According to PBEsol, Cs₂AuGaCl₆ (Fm3̄m) has a formation energy from the elements of -1.32 eV/atom.
At the GFN1-xTB (tight binding) level, InGa₄AlAs₆ (P3m1) (remark: without LO-TO splitting) shows a maximum zone-center phonon frequency (no LO-TO splitting) of 337 cm⁻¹.
At the PBEsol level, a sheet of WMoSe4 shows an E_vac − E_VBM of 5.26 eV.
At the PBE level, Zr3Nb2C5 (I4/mmm) shows a length of lattice vector a of 3.268 Å, a unit-cell edge length c of 23.00 Å, a ρ of 7.023 g/cc, a nearest-neighbor distance averaged over all atoms of 2.270 Å, a minimum first-shell coordination distance d_min of C of 2.239 Å and a maximum first-shell bond length around carbon of 2.390 Å.